τ-MnAl (P4/mmm), (101) surface
functional: r2SCAN
surface energy per unit area: 1.6 J/m^2

cubic silver indium sulfide (#227), (311) surface plane
functional: r2SCAN
remark: perhaps lowered by a distortion
surface energy per unit area: 0.4 J/m^2